Calculated properties

PBEsol gives IrRhAl2 in Fm-3m a density of states within about 0.2 eV of the Fermi energy of 0.331 states/eV per atom, an average electron speed at the Fermi level of 4.439 10⁵ m/s, an unscreened plasma energy averaged over polarisation directions of 4.737 eV and an orientationally averaged ρλ figure of merit of 16.89 10⁻¹⁶ Ω m². PBEsol predicts that Mg2SiS4 in I-42m has an E_form of -1.1 eV/atom. HSE06 gives Ru4GeSi3 in R3 (at p = 4 GPa) a calculated min. direct gap of 0.815 eV. PBEsol predicts that ZnN6 in C2 has a harmonic mean of the directional hole effective masses of 1.805 m_e, a Voigt–Reuss–Hill shear modulus of 7.42 GPa, a polycrystalline Young's modulus (Hill) of 19.40 GPa, a Poisson's ratio (Voigt–Reuss–Hill average) of 0.307 and a longitudinal acoustic velocity (polycrystalline average) of 3.258 km s⁻¹. AM05 gives TaGe2 in I4/mcm a calculated band gap of 0.0 eV. As measured, TaGe2 (C40, P6222) has a band gap of 0 eV (a metal, no gap). PBEsol gives RuMoGe in P-6m2 a density of states within about 0.2 eV of the Fermi energy of 0.368 states/eV per atom, an average electron speed at the Fermi level of 5.235 10⁵ m/s, a Voigt–Reuss–Hill shear modulus of 102.0 GPa, a polycrystalline Young's modulus (Hill) of 270.0 GPa, an elastic constant C11 of 448.8 GPa and an elastic constant C12 of 271.1 GPa. PBEsol predicts that TlSbF6 in C2/m (+0.5% biaxial strain parallel to (001)) has a mean atomic volume of 20 Å^3/atom. HSE06 predicts that Pb5Ge2Si3 in R3m has a calculated band gap of 0.0 eV. LDA gives SnRuCoMn in Pmmm a magnetic moment of 1.0 Bohr magnetons per atom. r2SCAN+D3(BJ) gives NbCs2OCl5 in I4mm an E_form of -2.2 eV/atom. SevenNet-l3i5 (machine-learned potential) predicts that SrMg2 in Fd-3m (remark: without LO-TO splitting) has a maximum zone-center phonon frequency (no LO-TO splitting) of 201 cm⁻¹. HSE06 predicts that Ga2SbP in P-4m2 has a calculated band gap of 0.8 eV. r²SCAN predicts that Sc2PSb in P4/mmm has an E_form of -1.3 eV/atom. HSE06 gives IrPd7 in Fm-3m a density of states within about 0.2 eV of the Fermi energy of 1.183 states/eV per atom. rVV10 gives RhTe5 in Cmmm (at p = 1.5 GPa) a density of states within about 0.2 eV of the Fermi energy of 0.525 states/eV per atom. PBEsol gives InLu3C2F4 in Cm an ε(0) of 22. evGW@r2SCAN predicts that HgSb2Se2Cl2 in C2/m has a calculated band gap of 1.8 eV. revTPSS gives Al2InScN4 in R3m a harmonic mean of the directional hole effective masses of 0.669 m_e. PBEsol gives WNi3Ga2 in P4/mmm an E_form of -0.3 eV/atom. WC predicts that Cd2AgZn in P4mm has a density of states within about 0.2 eV of the Fermi energy of 0.298 states/eV per atom and an average electron speed at the Fermi level of 10.88 10⁵ m/s. PET-MAD-S 1.6 (machine-learned potential) predicts that WMo8 in I4/mmm has a compression modulus of 181 GPa. PBEsol predicts that Ga2Sc2LuN5 in R-3m has an elastic constant C13 of 102.4 GPa, an elastic constant C33 of 409.4 GPa, an elastic constant C44 of 83.72 GPa, a Poisson's ratio (Voigt–Reuss–Hill average) of 0.299, a longitudinal acoustic velocity (polycrystalline average) of 6.842 km s⁻¹ and a polycrystalline shear wave velocity of 3.663 km s⁻¹. PBEsol gives ZrTaIrSi2 in F222 a calculated band gap of 0.0 eV. rev-vdW-DF2 predicts that rhombohedral WS2 (ε = +2.4% along [1-100], all other strain components zero) has a mean NN distance of 2.420 Å, a minimum distance from S to its nearest neighbors of 2.420 Å and a distance from S to its farthest first-shell neighbor of 2.437 Å. r2SCAN+rVV10 predicts that Mo2Hf2SSe5Te2 in Pm has a density of states within about 0.4 eV of the Fermi energy of 0.531 states/eV per atom and a ΔH_mix relative to Mo4SSe5Te2 (Pm) and Hf4SSe5Te2 (Pm) of 85.77 meV per atom. r²SCAN predicts that Ga2SSe2 in Imm2 (+1% biaxial strain parallel to (001)) has a distance from S to its farthest first-shell neighbor of 2.216 Å and an out-of-plane strain ε⊥ for the (001) orientation of -0.880 %. PET-OMAD-S (machine-learned potential) gives Al3CuMoNb in R3m a mean atomic volume of 14 Å^3/atom. HSE06+BSE gives SnZrO4 in P21/c a n at 589 nm including e–h interaction of 2.107. PET-MAD-S 1.6 (machine-learned potential) gives ZnSiN2 in I-42d (biaxially strained by +3% in the (110) plane, cell otherwise fixed) (remark: without LO-TO splitting) a maximum zone-center phonon frequency (no LO-TO splitting) of 828 cm⁻¹. PBEsol gives La3NOS2 in C2/m a mean electronic dielectric constant ε∞ of 6.356 and a directionally averaged long-wavelength refractive index of 2.521. HSE06 predicts that IrNaF6 in R-3 has a largest single-site spin moment (m_max) of 1.397 μ_B. WC gives Ti2WIn in P4/mmm a mean atomic volume of 17 Å^3/atom.